Simulation summary

r2SCAN run on MnZnGa4O8 [F-43m], +2% biaxial strain in the (111) plane finished: largest atomic spin magnetic moment = 4.474 μ_B, E(ε) − E(0) = 9.069 meV per atom, average of the two in-plane principal stresses (tension taken as positive) = 6.865 GPa
r2SCAN run on SrCuInS3 (strontium copper indium sulfide) [#63], -0.5% uniaxial strain along [001] finished: E(ε) − E(0) = 0.141 meV per atom, uniaxial stress (tension positive) = -0.367 GPa
rev-vdW-DF2 run on OsCl4 (osmium chloride) [#65] (remark: doubtful: the gap is so narrow that the bands may be inverted) finished: hole eff. mass (directional harmonic avg.) = 2.011 m0
PBEsol run on ZnSc2GeN4 [#121] finished: volume per atom = 12.8 Å³ per atom
HSE06 run on CuAl2S3I [#8], +1.5% uniaxial strain along [100] finished: calculated E_g (direct) = 2.832 eV, E(ε) − E(0) = 1.218 meV per atom, uniaxial stress (tension positive) = 1.143 GPa
r2SCAN+rVV10+SOC run on Nb-Ni compound NbNi3 [#59], +0.75% shear strain between [010] and [100] finished: D(E) averaged from about 0.2 eV below to about 0.2 eV above E_F = 0.621 states/eV per atom
r2SCAN run on Co-Pd compound Co4Pd [#166], spins ferromagnetic finished: D(E) averaged from about 0.2 eV below to about 0.2 eV above E_F = 0.758 states/eV per atom, spin polarisation in the vicinity of the Fermi level = -63.90 %, largest atomic spin magnetic moment = 1.941 μ_B
LAK run on Cr-Sn compound CrSn2 [#180] (remark: doubtful: it includes the strain energy of another functional's geometry) finished: formation energy from the elements = 0.44 eV atom⁻¹
MACE-MPA-0 (machine-learned potential) run on Ti6In2O (titanium indium oxide) [#164], started as P-3m1 finished: wavenumber of the lowest-lying optical phonon at the Brillouin zone centre (negative if imaginary) = 90.16 cm-1
HSE06 run on Fe-Tl compound FeTl2 [#141] finished: magnetic moment per atom = 1.02 Bohr magnetons per atom
PET-MAD-S 1.6 (machine-learned potential) run on RbNaGeF6 [P312] finished: Voigt–Reuss–Hill shear modulus = 11.17 GPa, Young's modulus (Voigt–Reuss–Hill average) = 29.34 GPa, C11 = 45.22 GPa, C12 = 24.72 GPa, C13 = 17.12 GPa, C33 = 33.29 GPa
HSE06 run on Li6TeO6 [#148] finished: calculated bandgap energy = 5.12 eV